formula & symmetry & system & method & remark & result \\
\hline
Ti4CrN5 (titanium chromium nitride) & #139 & (110) facet, 8.4 Å thin film & HISS & not the ground state; doubtful: it includes the strain energy of another functional's geometry & γ_surf 1.3 J/m2 \\
(010)-oriented Pb2CdS2Se surface & #1 & 8.4 Å thin film & r2SCAN+rVV10 & - & γ_surf 0.4 J/m2 \\
(10-11)-oriented intermetallic AuAg4 surface & #166 & 4.9 Å thin film & r²SCAN & - & mean nearest-neighbour (NN) spacing 2.761 Å; vertical distance between the film's topmost and bottommost nuclei 3.777 Å; shortest interatomic distance d_min 2.740 Å \\
TaRuRhGe & - & (100) film, about 8 Å thick, with Co for the outermost Rh & vdW-DF-C09 & - & average DOS within approximately ±0.2 eV of the Fermi level 0.577 states/eV per atom \\
RbBeF3 (rubidium beryllium fluoride) & #19 & (001) facet, 6.3 Å thin film & HSE06 & - & ionization potential (IP) 8.8 eV \\
UCr6P4 & P-6m2 & neutral Cr-on-P antisite (9-fold site), 33-atom cell & r²SCAN & - & mean outward displacement of first-shell atoms from the defect site 0.034 Å; displacement d_max of the most displaced host atom 0.070 Å \\
SrSiV2O8 & P-3 & (10-10) surface, 4.6 Å film & HSE06 & - & γ_surf 0.8 J/m2 \\
CuMoO4-III & - & substitutional lithium impurity at the molybdenum site, sublattice concentration 1/4 & PBEsol & not the ground state & substitution energy E_sub 7.2 eV \\
(100)-oriented intermetallic SrMg4Ga2 surface & #65 & 9.0 Å thin film & HSE06 & doubtful: it includes the strain energy of another functional's geometry & γ_surf 0.9 J/m2 \\
(110)-oriented intermetallic MgZrPtAg surface & #216 & 7.0 Å thin film & PBEsol & - & work function φ 4.0 eV \\
RbCrI3 & C2/m & - & r²SCAN & - & shortest interatomic distance d_min 2.756 Å \\
PtNi2Si3 (platinum nickel silicide) & #160 & neutral platinum vacancy, 24-atom supercell, referenced to the pure elements & PBEsol & - & E_f 1.8 eV \\